Simulation summary

Calculations on beta-NaFeO2-type zinc germanium nitride with DFT (PBEsol) yield a theoretical smallest direct gap of 1.82 eV and a theoretical band-gap energy (incl. SOC) of 1.82 eV. In experiments on it, the band gap is 3.3 eV (orthorhombic, direct) and the band gap is 3.3 eV (orthorhombic). With hybrid DFT (HSE06), we obtain for Ba3OTe2 in P4/nmm a theoretical smallest direct gap of 1.47 eV and a theoretical band-gap energy (incl. SOC) of 1.34 eV. With hybrid DFT (HSE06), we obtain for Sr₂SeS in No. 166 a theoretical smallest direct gap of 3.73 eV and a theoretical band-gap energy (incl. SOC) of 3.05 eV. With hybrid DFT (HSE06), we obtain for galena (PbS) in Fm-3m a theoretical smallest direct gap of 0.83 eV and a theoretical band-gap energy (incl. SOC) of 0.33 eV. Measurements on it find a smallest direct gap of 0.41 eV (rocksalt, 300 K) and a band gap of 0.41 eV (cubic, 298 K). Calculations on β-strontium imide with hybrid DFT (HSE06) yield a theoretical smallest direct gap of 3.10 eV. Calculations on BiAsTeSe₂ in No. 160 with HSE06+D3 yield a theoretical smallest direct gap of 0.38 eV, a theoretical band-gap energy (incl. SOC) of 0.12 eV, a volumetric mass density of 7.36 g/cm^3 and an energy above the lowest-energy combination of other phases of 6 meV per atom. With hybrid DFT (HSE06), we obtain for CaAl₂SiN₄ in No. 121 a theoretical smallest direct gap of 4.89 eV, a volumetric mass density of 3.33 g/cm^3 and an energy above the lowest-energy combination of other phases of 173 meV per atom. With r²SCAN+rVV10, we obtain for Ga₂SbAs in No. 122 a theoretical smallest direct gap of 0.69 eV. Measurements on GaAs0.5Sb0.5 (alloy, F-43m) find a band gap of 0.81 eV. With r²SCAN+rVV10, we obtain for indium aluminum antimonide (InAlSb₂) in No. 115 a theoretical smallest direct gap of 1.02 eV. With hybrid DFT (HSE06), we obtain for Ag₂MgGeO₄ in No. 7 a theoretical smallest direct gap of 2.32 eV. With hybrid DFT (HSE06), we obtain for Hg2TeO5 in C2/c a theoretical smallest direct gap of 0.82 eV and a theoretical band-gap energy (incl. SOC) of 0.80 eV. Calculations on RbGe₃As₃ in No. 62 with r²SCAN+rVV10 yield a theoretical smallest direct gap of 1.07 eV.